Crystal & Space group & Case & Method & Remark & Result \\
\hline
Na$_3$NiO$_3$ & Pc & - & r2SCAN meta-GGA & - & ρ 3.08 g/cm^3; formation energy ΔE$_{cp}$ relative to the most competing phases 28 meV atom⁻¹; cohesive energy per atom 3.70 eV per atom \\
Ba$_3$CoO$_5$ & I4/mcm & - & r2SCAN+U & - & largest local moment 2.95 μB; saturation magnetic polarisation J$_s$ 0.00 T; lowest energy among non-FM spin configurations, referenced to FM -1 meV per magnetic atom \\
Pb$_4$CuO$_5$ & P2$_1$/m & - & r2SCAN meta-GGA & - & mean atomic volume 20.6 Å3/atom \\
Rb2NiI6 & Fm-3m & - & r2SCAN+rVV10 & - & ρ 4.99 g/cm^3; formation energy ΔE$_{cp}$ relative to the most competing phases 68 meV atom⁻¹; cohesive energy per atom 2.53 eV per atom; electronic DOS g(E$_F$) 0.50 per eV per atom \\
La4Fe3O12 & P-1 & - & r2SCAN meta-GGA & - & calculated energy band gap 0.37 eV \\
Cs$_2$P$_4$O$_{11}$ & P1 & - & DD-r2SCANH with spin-orbit coupling & - & calculated energy band gap 9.79 eV \\
CoMnFe2O6 & Ibca & - & r2SCAN+U & - & mean atomic volume 10.2 Å3/atom \\
RbZn$_3$ScS$_5$ & R3m & - & HSEsol & - & ΔE$_f$ -1.34 eV per atom \\
trigonal RbMo3O8 & P-3m1 & - & HSE06 hybrid DFT & - & ΔE$_f$ -2.00 eV per atom \\
NaBa$_2$N & P6$_3$/mmc & - & r2SCAN meta-GGA & - & largest local moment 0.01 μB; saturation magnetic polarisation J$_s$ 0.01 T; spin polarization ratio at the Fermi energy (absolute value) 2 % \\
LiF & P-6m2 & - & r2SCAN meta-GGA & - & magnetic moment per atom 0.00 μB/atom \\
Rb$_2$NaOsO$_6$ & Imm2 & - & r2SCAN meta-GGA & - & largest local moment 0.50 μB; saturation magnetic polarisation J$_s$ 0.00 T; lowest energy among non-FM spin configurations, referenced to FM -1 meV per magnetic atom \\
Na$_2$Cu$_7$S$_8$ & R-3m & - & PET-MAD, harmonic (on a structure that the potential relaxed and DFT didn't) & - & lowest zone-center optical phonon frequency (MLIP, imaginary shown as negative) 24 cm^-1; ω$_{max}$(Γ) (MLIP, no LO-TO splitting) 483 cm^-1; minimum phonon frequency over cell-doubling q-points with a machine-learned interatomic potential (negative values denote imaginary frequencies) 12 cm^-1; frequency of the most unstable phonon mode with a machine-learned interatomic potential (negative, or 0 if all modes are stable) 0 cm^-1; highest phonon frequency from a machine-learned interatomic potential 483 cm^-1; mean phonon frequency ⟨ω⟩ (MLIP) 186 cm^-1 \\
Sr2IrNbO6 & C2/m & - & r2SCAN meta-GGA & - & ΔE$_f$ -2.62 eV per atom \\
RhPS & P2$_1$3 & - & DD-r2SCANH with spin-orbit coupling & - & DD-r2SCANH minimum direct gap minus fundamental gap 0.25 eV \\
Na$_3$PSe$_4$ & P-42$_1$c & gap: G0W0, wavelength: 365, thickness: 500 & r2SCAN with independent particles and G0W0's gap, where absorption reaches 1 per μm & 1.07 eV above the gap & photon energy at which the absorption coefficient reaches 1 μm⁻¹ 4.05 eV \\